DFT results

| Compound | Symmetry | System | Functional | Remark | Result |
|---|---|---|---|---|---|
| Sc2SiS | R-3m, #166 | temperature: 300, grain: 20 | r2SCAN | without scattering by electrons; metallic, and in good metals electrons carry most of the heat; the lattice part leaves out scattering by electrons, so may be too high | phonon thermal conductivity κ_ph in the direction where it is highest, from the Boltzmann equation with r2SCAN at 300 K 16.18 W/(m·K); average lattice thermal conductivity κ_L at 300 K without isotope scattering (Boltzmann transport equation, r2SCAN) 15.97 W/(m·K); κ_L along a at 300 K (BTE, r2SCAN) 15.62 W/(m·K); b-axis lattice thermal conductivity at 300 K from the Boltzmann transport equation with r2SCAN 15.62 W/(m·K); phonon thermal conductivity along the c axis at 300 K from r2SCAN Boltzmann transport calculations 16.18 W/(m·K) |
| germanium disulfide | Ibam, #72 | - | r2SCAN+rVV10 | - | phonon thermal conductivity κ_ph in the direction where it is highest, from the Boltzmann equation with r2SCAN at 300 K 18.79 W/(m·K) |
| brownmillerite barium indate | - | temperature: 300, grain: 5 | r2SCAN | - | phonon thermal conductivity κ_ph in the direction where it is highest, from the Boltzmann equation with r2SCAN at 300 K 2.94 W/(m·K); average lattice thermal conductivity κ_L at 300 K without isotope scattering (Boltzmann transport equation, r2SCAN) 2.77 W/(m·K); proportion of heat-carrying phonon scattering due to four-phonon interactions in an r2SCAN BTE calculation at 300 K 8.1 %; κ-weighted median phonon MFP (r2SCAN, BTE, 300 K) 45.1 nm; κ_L along a at 300 K (BTE, r2SCAN) 2.73 W/(m·K); b-axis lattice thermal conductivity at 300 K from the Boltzmann transport equation with r2SCAN 2.63 W/(m·K) |
| InAlO3 | P63/mmc, #194 | - | r2SCAN | - | phonon thermal conductivity κ_ph in the direction where it is highest, from the Boltzmann equation with r2SCAN at 300 K 30.20 W/(m·K) |
| Hg2Zn2TeS3 | C2, #5 | - | r2SCAN+rVV10 | - | phonon thermal conductivity κ_ph in the direction where it is highest, from the Boltzmann equation with r2SCAN at 300 K 0.78 W/(m·K) |
| Ag2ZnIn2S5 | Cm, #8 | - | r2SCAN | - | phonon thermal conductivity κ_ph in the direction where it is highest, from the Boltzmann equation with r2SCAN at 300 K 1.85 W/(m·K) |
| Cd3BeS4 | Pmn21, #31 | temperature: 300 | r2SCAN+rVV10 | - | phonon thermal conductivity κ_ph in the direction where it is highest, from the Boltzmann equation with r2SCAN at 300 K 5.67 W/(m·K); average lattice thermal conductivity κ_L at 300 K without isotope scattering (Boltzmann transport equation, r2SCAN) 5.43 W/(m·K); proportion of heat-carrying phonon scattering due to four-phonon interactions in an r2SCAN BTE calculation at 300 K 14.5 %; κ-weighted median phonon MFP (r2SCAN, BTE, 300 K) 135.8 nm; κ_L along a at 300 K (BTE, r2SCAN) 5.67 W/(m·K); b-axis lattice thermal conductivity at 300 K from the Boltzmann transport equation with r2SCAN 4.70 W/(m·K) |
| AgHg2AlTe4 | I-42m | - | r2SCAN+rVV10 | - | phonon thermal conductivity κ_ph in the direction where it is highest, from the Boltzmann equation with r2SCAN at 300 K 0.59 W/(m·K) |